Computed values

DFT (LDA) gives Ni5Ir (010) in Amm2 (7.6 Å thick film) a mean density of states in a window of roughly ±0.2 eV centred on EF of 1.881 states/eV per atom, a spin polarisation of the electronic states near the Fermi level of -47.10 % and a maximum atom-resolved spin moment of 0.791 Bohr magnetons. DFT-r2SCAN gives CrFe3Sb4 in P-3m1 a mean density of states in a window of roughly ±0.2 eV centred on EF of 1.005 states/eV per atom, a spin polarisation of the electronic states near the Fermi level of -55.64 % and a maximum atom-resolved spin moment of 3.069 Bohr magnetons. DFT-HSE06 gives W4V5Nb (101) in P4/mmm (12.0 Å thick film) a mean density of states in a window of roughly ±0.2 eV centred on EF of 0.645 states/eV per atom. optB88-vdW gives the (0001) surface of Ni3In in P63/mmc (6.2 Å film) a mean density of states in a window of roughly ±0.2 eV centred on EF of 1.333 states/eV per atom and a maximum atom-resolved spin moment of 0.324 Bohr magnetons. DFT-HSE06 gives the (100) surface of LaPd4Sn2 in P42/mnm (12.0 Å film) a mean density of states in a window of roughly ±0.2 eV centred on EF of 0.400 states/eV per atom. TM gives Ir2RuW3 (101) in P4/mmm (10.7 Å thick film) a mean density of states in a window of roughly ±0.2 eV centred on EF of 0.855 states/eV per atom. DFT-r2SCAN gives Rh4YGe2 (001) in P4_2/mnm (7.7 Å thick film) a mean density of states in a window of roughly ±0.2 eV centred on EF of 0.889 states/eV per atom. v2-sregTM predicts that a (110)-cut slab of AuY2Mg (roughly 8 Å in thickness, outermost Au sites occupied by Hg) has a mean density of states in a window of roughly ±0.2 eV centred on EF of 1.245 states/eV per atom. DFT-PBEsol gives the (110) surface of La2RhSn4 in Amm2 (8.1 Å film) a mean density of states in a window of roughly ±0.2 eV centred on EF of 0.704 states/eV per atom. DFT-HSE06 gives Cu3Rh (100) in I4/mmm (7.3 Å thick film) a mean density of states in a window of roughly ±0.2 eV centred on EF of 0.214 states/eV per atom. DFT-HSE06 predicts that a (110)-cut slab of CrMo (roughly 10 Å in thickness, outermost Cr sites occupied by W) has a mean density of states in a window of roughly ±0.2 eV centred on EF of 0.573 states/eV per atom. DFT-r2SCAN gives Pt6Y2Si (0001) in R-3m (17.3 Å thick film) a mean density of states in a window of roughly ±0.2 eV centred on EF of 0.285 states/eV per atom.